First-principles data

- a-SiO₂ functionalized with OH at 4.1 groups/nm², surface O atom (bonded to Si, and to N of the adsorbate; 0.4 Å below the adsorbate-free surface's top heavy atom) beside reacted NH (turned into NH2 (with H from the slab, on O)), coverage 0.69 per nm²: r2SCAN on r2SCAN+rVV10 geometries (remark: one small patch, and a learned potential made the glass; the surface is metastable, as it has a lower form; other products may be lower) Bader atomic charge q(O) in the electronic ground state -1.01 e, net Bader charge of the core-ionized oxygen atom, core-hole charge included -0.55 e
- monoclinic hafnia (P2₁/c), lithium incorporated on the hafnium sublattice, in its lowest form at each charge: DFT (r2SCAN) (remark: not checked against measurements) lowest eigenvalue of the elastic dipole tensor in charge state -3, with the Fermi level at the VBM (positive for lattice expansion) 1.6 eV, middle eigenvalue of the elastic dipole tensor, charge state -3, EF at the valence band maximum (positive for lattice expansion) 3.2 eV, largest principal value of the elastic dipole tensor in charge state -3 with the Fermi level at the VBM (positive for lattice expansion) 15.3 eV
- 3-layer stack of H-MoTe2 in AbA BcB CaC stacking, sites lettered from the bottom, anions in capitals, in an applied vertical field D/ε0, positive upward, atoms held fixed, steps are vacuum above minus below, without the applied field's own drop: DFT-LDA (remark: not checked against measurements) electrostatic potential difference at -2 V/nm (above minus below, excluding the applied field's own drop) -3937.6 mV, electrostatic potential difference at -1 V/nm (above minus below, excluding the applied field's own drop) -2038.1 mV, electrostatic potential difference at -0.4 V/nm (above minus below, excluding the applied field's own drop) -898.8 mV, electrostatic potential difference at 0 V/nm (above minus below, excluding the applied field's own drop) -139.2 mV, electrostatic potential difference at 0.4 V/nm (above minus below, excluding the applied field's own drop) 620.5 mV, electrostatic potential difference at 1 V/nm (above minus below, excluding the applied field's own drop) 1759.2 mV
- free pair of neutral xenon and platinum atoms, lowest electronic state found, head-on collision, by centre-of-mass energy: scalar-relativistic MP2 (remark: not checked against measurements; lacks spin-orbit coupling, which matters here) distance of closest approach at 1 eV 2.039 Å, distance of closest approach at 3 eV 1.933 Å, distance of closest approach at 10 eV 1.753 Å, distance of closest approach at 30 eV 1.538 Å, distance of closest approach at 100 eV 1.275 Å
- gaseous Ti(OH)⁻, triplet, anion of: hydroxotitanium: ωB97X-D3(BJ) zero-point energy 0.303 eV
- ZnO (zinc(II) oxide) (P6₃mc), wurtzite structure, in shear on (10-10) along [0001], other stresses relaxed: DFT (r2SCAN) change in volume when sheared to 21% strain -2.0 %, change in volume when sheared to 24.5% strain -2.7 %, change in volume when sheared to 28% strain -3.6 %
- amorphous Al₂O₃ with 7.2 OH per 100 Å² of surface, reaction O-H* + PH2(tBu) → O-PH2* + isobutane (PH2(tBu) = (tert-butyl)phosphine), 1.11 nm² cell: rev-vdW-DF2//r2SCAN+rVV10 (remark: not checked against measurements; one patch of a glass that a learned potential made; other bonds change too; the slab has a lower form) reaction energy with the products still adsorbed, referenced to the separated reactants -0.87 eV, net reaction energy with reactants and products at infinite separation -0.50 eV, by-product desorption energy 0.36 eV
- a-Si₃N₄ with 4.3 NH₂/nm² and 4.3 NH/nm², intact adsorbed Sn(NMe2)4, coverage 0.86 per nm²: r2SCAN on r2SCAN+rVV10 geometries (remark: one small patch, and a learned potential made the glass; the surface is metastable, as it has a lower form; partly dissociated, with a bond stretched by over 18%; a bond of the surface opens) vacuum level (VL) shift due to the adsorbate, referenced to the adsorbate-free surface -0.10 eV